Computed values

Task: estimate the r²SCAN result for FeNi2Ir in P4/mmm.
Answer: unscreened plasma energy of free electrons 5.66 eV, least unscreened plasma energy over polarisations 5.55 eV, lowest plasmon 23.91 eV, plasmonic quality −ε1/ε2 at 633 nm 0.20, sunlight absorbed by an opaque piece 32 % and daylight through a 10 nm film 13 %